First-principles data

crystal, space group, functional, nearest neighbours (Co–Co) [Å], nearest neighbours (Co–Pt) [Å]
rhombohedral CoPt, "R-3m, rhombohedral", r²SCAN, 2.43, 2.63